Simulation summary

Al3P2Sb (space group Imm2, #44), neutral missing phosphorus atom, 54-site supercell
functional: DFT-PBEsol
remark: doubtful
net μ_spin per cell: 0.240 Bohr magnetons
maximum spin magnetic moment on a single atom: 0.026 Bohr magnetons

hexagonal zinc thioindate (space group P-3m1, #164), lead atom occupying an indium lattice site (6-fold site), substitution level 1/12
functional: vdW-DF2
remark: doubtful
net μ_spin per cell: 0.335 Bohr magnetons
maximum spin magnetic moment on a single atom: 0.048 Bohr magnetons

Ga2TeSe, neutral antisite gallium on the tellurium sublattice in a sheet, 32-site supercell
functional: DFT-PBEsol
remark: doubtful
net μ_spin per cell: 0.500 Bohr magnetons
maximum spin magnetic moment on a single atom: 0.061 Bohr magnetons

lithium hexafluorotitanate (Li2TiF6) (space group P-31m, #162), oxygen atom occupying a fluorine lattice site, dopant: O, 5.56%
functional: PBEsol+SOC
net μ_spin per cell: 1 Bohr magnetons
maximum spin magnetic moment on a single atom: 0.710 Bohr magnetons
magnitude of the largest atomic orbital magnetic moment: 0.005 Bohr magnetons

MgTa2O6 (space group P42/mnm), Fe substituting for Mg, 1 in 4
functional: r2SCAN+rVV10
net μ_spin per cell: 4 Bohr magnetons
maximum spin magnetic moment on a single atom: 3.547 Bohr magnetons

anorpiment (arsenious sulfide) (space group P-1, #2), lead atom occupying an arsenic lattice site (site 1 of 4), substitution level 1/16
functional: DFT (LDA)
remark: doubtful
net μ_spin per cell: 0.019 Bohr magnetons
maximum spin magnetic moment on a single atom: 0.003 Bohr magnetons

Sc2Se2Te (space group Immm), Sb substituting for Te, 1 in 9
functional: MS-PBEl
net μ_spin per cell: 1 Bohr magnetons
maximum spin magnetic moment on a single atom: 0.282 Bohr magnetons

BiMnNa (space group P4/nmm, #129), tin atom occupying a bismuth lattice site, substitution level 1/8
functional: DFT-r2SCAN
remark: doubtful
net μ_spin per cell: 0.009 Bohr magnetons
maximum spin magnetic moment on a single atom: 4.362 Bohr magnetons

β-zinc molybdenum oxide, silver atom occupying a zinc lattice site, substitution level 1/4
functional: DFT (LDA)
net μ_spin per cell: 0.939 Bohr magnetons
maximum spin magnetic moment on a single atom: 0.385 Bohr magnetons

melilite-type distrontium zinc disilicate, indium atom occupying a zinc lattice site, substitution level 1/4
functional: DFT-PBEsol
net μ_spin per cell: 0.926 Bohr magnetons
maximum spin magnetic moment on a single atom: 0.141 Bohr magnetons

WCoMg2O6 (space group R3, #146), lithium atom occupying a magnesium lattice site (site 1 of 2), substitution level 1/8
functional: MS-PBEl
net μ_spin per cell: 13 Bohr magnetons
maximum spin magnetic moment on a single atom: 2.948 Bohr magnetons

Mg2SrN2 (space group P4mm, #99), copper atom occupying a magnesium lattice site, dopant: Cu, 12.5%
functional: DFT-PBEsol
net μ_spin per cell: 0.999 Bohr magnetons
maximum spin magnetic moment on a single atom: 0.224 Bohr magnetons